DFT results

| Crystal | System | Method | Remark | Stable defect charge from VBM to CBM of amorphous Si$_{3}$N$_{4}$ [e] |
|---|---|---|---|---|
| extra Na atom at an interstitial site near the SiO$_{2}$/Si$_{3}$N$_{4}$ interface | 2.9 Å into the amorphous SiO2 from interface 2, bonded to 6 O at charge +1 | r2SCAN meta-GGA | one site in one model; shallow levels aren't counted | 1 |